First-principles data

Task: estimate the LC-ωPBE-D3(BJ)/SMD//B3LYP-D4 result for the aqueous oxidation of the Si-Si bond of SiF3-SiH2OH (a cluster model of silicon) by HO2⁻ (3 further explicit waters, etchant at 1 mol/L, an alternative to the lowest path found, multistep oxidation) (remark: this method missed its lab check).
Answer: Gibbs energy barrier at 25 °C (largest rise from the reactants or any minimum reached first) 66.6 kJ/mol

Q: What does rev-vdW-DF2//r2SCAN+rVV10 give for the removal of one surface atom as Ta(g) on clean (100) surface of cubic TaN after uptake of 15.6 H atoms/nm² (lateral cell area of 0.77 nm²) (remark: not checked against measurements; a rebuilt layer, which a real surface needn't reach; an upper bound; its electronic state is in doubt; r2SCAN+rVV10's magnetism here may be an artefact; the slab may be too thin; the starting surface has a lower form)?
A: The removal energy (at the easiest site found, with any ligands taken from the surface) is 9.99 eV.

Q: What does G0W0@ωB97X-D3(BJ)//ωB97X-D3(BJ) give for gaseous W(CO)4(SMe2) (name: tetracarbonyl(dimethyl sulfide)tungsten) (remark: not checked against measurements)?
A: The binding energy of occupied level 1 (counted from the highest, with levels of like energy grouped) is 7.2 eV, the binding energy of occupied level 2 (counted from the highest, with levels of like energy grouped) is 7.5 eV, the binding energy of occupied level 3 (counted from the highest, with levels of like energy grouped) is 7.6 eV, the binding energy of occupied level 4 (counted from the highest, with levels of like energy grouped) is 10.5 eV, the binding energy of occupied level 5 (counted from the highest, with levels of like energy grouped) is 12.9 eV and the binding energy of occupied level 6 (counted from the highest, with levels of like energy grouped) is 13.3 eV.

Task: estimate the HSE06 (partly with r2SCAN force constants) + T-matrix and Boltzmann transport result for Ir on C's site in 4H-SiC (P63mc) (4H polytype, quasi-cubic (k) C site, charge -1, Ir relaxed off the site, no free-carrier scattering, 1e20 defects/cm³, 300 K, relaxation-time approximation) (remark: the same calculation in r2SCAN missed its lab check on dopants that give free carriers; the defect's scattering is probably a little low; from a small supercell, whose images affect the defect strongly).
Answer: phonon frequency (below which 50% of the heat is carried) 4.7 THz and phonon mean free path (below which 50% of the heat is carried) 110 nm